First-principles data

Within r²SCAN on HSE06 geometries, a vacancy on the Al sublattice in theta-aluminum(III) oxide (space group C2/m) (charge -1, spin 1, on the Al site with 4 O at a mean 1.77 Å, about C2h symmetry, nucleus: Al with 4 O at 1.75 to 1.80 Å, 3.12 Å from the atom with the most spin, mean of 4 alike) is found to have a quadrupole coupling constant C_Q(²⁷Al) of 5.60 MHz and a Voronoi spin population of the atom of -0.001 electrons.